Computed values

GGA-PBEsol predicts that Li3OsO4 (C2/m) (remark: not the ground state) has a formation energy of -1.6 eV/atom.
GGA-PBEsol predicts that a (110) surface slab of WIr<sub>2</sub>Ga (roughly 10 Å in thickness, outermost Ga sites occupied by In) has a mean distance to the nearest neighbour of 2.605 Å, a height between the outermost atoms of 9.380 Å and a distance from a replaced site to the nearest atom of the rest of the film of 2.793 Å.
MACE-MPA-0 (machine-learned potential) predicts that YAlCO (P63mc) has a volume of 14 Å³/atom.
SevenNet-0 (machine-learned potential) predicts that V<sub>2</sub>Pd<sub>5</sub> (C2/c) has a volume of 15 Å³/atom.